DFT results

| formula | space group | system | theory | remark | calculated band gap [eV] | experiment |
|---|---|---|---|---|---|---|
| L12 Rh3Nb | - | biaxially strained by +3% in the (110) plane, cell otherwise fixed | r²SCAN+rVV10 | - | 0.0 | - |
| Ga2NP | R3m | - | DFT-HSE06 | - | 0.0 | - |
| IrMo | P4/mmm | - | HISS | - | 0.0 | IrMo (Pmma): band gap 0 eV (a metal, no gap) |
| Zn2CoZr3 | P4/mmm | - | HSEsol | not the ground state; doubtful | 0.0 | - |
| Al6InN7 | R3m | - | DFT-HSE06 | - | 2.5 | - |
| VSrNO2 | Ima2 | at the lattice parameters of SrTaNO2 | MS2 | - | 0.0 | - |
| TaAg7O6 | R3 | - | DFT-PBEsol | - | 0.3 | - |
| AlB2N3 | Cm | at a pressure of 8 GPa | DD-r²SCANH | - | 4.7 | - |
| YZrSn2 | Pm | - | DFT-r2SCAN | - | 0.0 | - |
| NaAlO2 | I-42d | - | DFT-HSE06 | - | 5.8 | - |
| ordered Zr0.5Hf0.5NiGe2 | P4mm | - | r²SCAN+rVV10 | - | 0.0 | - |
| SrB2Te4 | Cccm | - | revPBE0 | - | 1.8 | - |
| SiC | P3m1 | biaxially strained by +3% in the (11-20) plane, cell otherwise fixed | DFT-r2SCAN | - | 1.9 | unstrained SiC (3C): band gap 2.3 eV (indirect; same value listed for 0 K and room temperature) |
| ZnTe | P6422 | - | HLE17 | - | 0.9 | ZnTe (F-43m): band gap 2.26 eV (bulk) |
| Be4CdTe5 | I-4m2 | - | DFT-PBEsol | - | 1.6 | - |
| Ni5Ta | F-43m | - | rMS-RPBEl | - | 0.0 | - |
| W | Pm-3n | - | DFT-HSE06 | - | 0.0 | band gap 0 eV (β, a metal, no gap) |
| Ba2LuFeO6 | Fm-3m | - | DFT-HSE06 | not the ground state; doubtful: two programs disagree under PBEsol | 1.8 | - |
| Au4Ti | I4/m | - | DFT-HSE06 | - | 0.0 | - |
| Sn4CuPd2 | R-3m | (10-10)-plane biaxial strain: +0.8% | HSE12 | - | 0.0 | - |
| TiSiC2 | P-4m2 | -1% strain applied along the [001] axis | evGW0@r²SCAN | - | 1.0 | - |
| AlCuNi | Imm2 | - | DFT-r2SCAN | - | 0.0 | - |
| HfBaAs2O8 | C2/m | at the lattice parameters of BaHfP2O8 | DD-r²SCANH | - | 8.0 | - |
| Sn3TeSe5 | R3 | -0.75% biaxial strain in the (0001) plane | DFT-HSE06 | - | 0.9 | - |